Calculations on a S1 Si1 Y2(100) slab in I4_1/amd (d_slab = 11.2 Å) with DFT (PBEsol) yield an electronic DOS in a window of about ±0.2 eV centered on the Fermi energy of 0.270 states/eV per atom. Calculations on an Au1 Ba2 Se1(100) slab in Cmcm (d_slab = 11.3 Å) with HISS (remark: doubtful) yield an electronic DOS in a window of about ±0.2 eV centered on the Fermi energy of 0.452 states/eV per atom. With r2SCAN+D3(BJ), we obtain for the (110) surface of Y5Cu4Ga in P4/mmm (7.3 Å film) an electronic DOS in a window of about ±0.2 eV centered on the Fermi energy of 0.788 states/eV per atom. With r2SCAN+SOC, we obtain for a Ti1 W4(110) slab in I4/m (d_slab = 10.0 Å) an electronic DOS in a window of about ±0.2 eV centered on the Fermi energy of 0.837 states/eV per atom. With hybrid DFT (HSE06), we obtain for the (11-20) surface of WMoCr in P3m1 (4.3 Å film) (remark: doubtful) an electronic DOS in a window of about ±0.2 eV centered on the Fermi energy of 0.834 states/eV per atom. With DFT (PBEsol), we obtain for an Ir3 Mg1 Y3 Zn2(010) slab in Amm2 (d_slab = 6.1 Å) an electronic DOS in a window of about ±0.2 eV centered on the Fermi energy of 0.533 states/eV per atom. With HISS, we obtain for C1 Mo2 in P-31m an electronic DOS in a window of about ±0.2 eV centered on the Fermi energy of 0.485 states/eV per atom. With hybrid DFT (HSE06), we obtain for a (101) film of LaPd4In2 (about 9 Å thick (on the ordered crystal's own axes), with Sn for the outermost In) an electronic DOS in a window of about ±0.2 eV centered on the Fermi energy of 0.315 states/eV per atom.